First-principles data

Calculations on TaW [R3] with DFT-HSE06 (remark: doubtful: it includes the strain energy of another functional's geometry) yield a mixing energy relative to Ta and W in the Pm-3n structure of 4.654 meV atom⁻¹.